Computed values

Al8In [I4/mmm] was studied in mBEEF (remark: doubtful), where its DOS within ~0.2 eV of EF equals 0.381 states/eV per atom.
rock salt MgO ([001], [110] shear strain component = +3%) was studied in B1WC, where its theoretical band gap equals 6.15 eV. When unstrained MgO (Fm-3m) is measured, the band gap is 7.83 eV.
Within r2SCAN meta-GGA, BaSe₃ [P4̄2₁m, #113] (at a pressure of 1 GPa) (remark: without LO-TO splitting) is found to have a maximum zone-center phonon frequency (no LO-TO splitting) of 256 1/cm.
ordered WIn₀.₅Ga₀.₅O₄ [Imm2, #44] was studied in AM05, where its DOS within ~0.4 eV of EF equals 0.446 states/eV per atom.